Simulation summary

* ScTe2 (C2/m): rev-vdW-DF2 magnetic moment 0.00 Bohr magnetons per atom
* Cs$_{2}$UO$_{4}$ (Pbam): r²SCAN+rVV10 magnetic moment 0.00 Bohr magnetons per atom
* LiBTeO$_{5}$ (P2$_{1}$/c): r²SCAN magnetic moment 0.00 Bohr magnetons per atom
* WMoGa2B2 (Pmmn): r²SCAN magnetic moment 0.00 Bohr magnetons per atom
* Li$_{3}$Ag$_{4}$CuCd$_{4}$In$_{8}$S$_{20}$ (I-4): r²SCAN magnetic moment 0.00 Bohr magnetons per atom
* ordered Ga$_{1.75}$Al$_{0.25}$O$_{3}$ (R-3): r²SCAN+rVV10 magnetic moment 0.00 Bohr magnetons per atom
* CsRbPt (P6$_{3}$/mmc): r²SCAN+rVV10 magnetic moment 0.00 Bohr magnetons per atom
* realgar (As4S4) (P21/c): optB86b-vdW magnetic moment 0.00 Bohr magnetons per atom
* Mg$_{3}$Nb$_{6}$O$_{11}$ (P-3m1): r²SCAN+rVV10 magnetic moment 0.00 Bohr magnetons per atom
* PtSnGe (Cmce): r²SCAN magnetic moment 0.00 Bohr magnetons per atom
* ordered TiOs$_{2}$Sn$_{0.5}$Ge$_{0.5}$ (P4/mmm): r²SCAN magnetic moment 0.00 Bohr magnetons per atom
* Ca6Bi2S9 (Cmcm): r²SCAN+rVV10 magnetic moment 0.00 Bohr magnetons per atom
* Ca$_{3}$Ag$_{8}$NiV$_{16}$O$_{48}$ (P4): r²SCANh (remark: the magnetic order is undecided) magnetic moment 0.03 Bohr magnetons per atom
* CaHf$_{3}$N$_{4}$ (Pmmm): r²SCAN+rVV10 magnetic moment 0.00 Bohr magnetons per atom
* InSbO4 (P2/c): r²SCAN magnetic moment 0.00 Bohr magnetons per atom
* Fe4SnSe9 (P-1): r²SCAN+rVV10 magnetic moment 0.00 Bohr magnetons per atom